Calculations on C2/m β-Ga2O3 as a free-standing (001) film of 6 cation layers (indexed on a 12.2 × 3.0 × 5.8 Å cell, at -2% biaxial strain, bare) with r²SCAN+rVV10 (remark: this method missed its lab check) yield a change from the bulk in the spacing between cation layers 1 and 2 (counted from the surface, mean of both faces) of 2.6 %, a change from the bulk in the spacing between cation layers 2 and 3 (counted from the surface, mean of both faces) of 1.5 % and a change from the bulk in the spacing between cation layers 3 and 4 (counted from the surface, mean of both faces) of -0.1 %.
Calculations on a free-standing (10-10) film of 12 cation layers cut from α (corundum, R-3c) Al2O3 (indexed on a 4.8 × 4.8 × 13.0 Å cell, with 2 × (O replaced by 2 Cl) on each face per 62 Å² cell) with r²SCAN+rVV10 (remark: not checked against measurements) yield a change from the bulk in the spacing between cation layers 1 and 2 (counted from the surface, mean of both faces) of 9.3 %, a change from the bulk in the spacing between cation layers 2 and 3 (counted from the surface, mean of both faces) of 1.1 %, a change from the bulk in the spacing between cation layers 3 and 4 (counted from the surface, mean of both faces) of -0.6 %, a change from the bulk in the spacing between cation layers 4 and 5 (counted from the surface, mean of both faces) of 0.8 %, a change from the bulk in the spacing between cation layers 5 and 6 (counted from the surface, mean of both faces) of -0.6 % and a change from the bulk in the spacing between cation layers 6 and 7 (counted from the surface, mean of both faces) of 0.5 %.